DFT results

When the reaction Cu(Me-amd)* + H* → Cu* + HMe-amd* on Al-terminated θ-CuAl2(001) (HMe-amd: N,N'-dimethylacetamidine, Me-amd: N,N'-dimethylacetamidinate) is calculated with optB88-vdW//rev-vdW-DF2 (remark: this method puts whole depositions too far uphill; the surface itself rearranges), the reaction energy with each species adsorbed separately is -0.16 eV.